Calculated properties

r²SCAN predicts that NiSi [Pnma] (MnP-type structure, axes b < a < c, in uniaxial strain normal to (010), lateral lattice held) (remark: past the first instability in r2SCAN) has a shortest Ni-Si distance (among the unstrained crystal's neighbours, at the highest stress) of 2.39 Å and a longest Ni-Si distance (among the unstrained crystal's neighbours, at the highest stress) of 2.72 Å.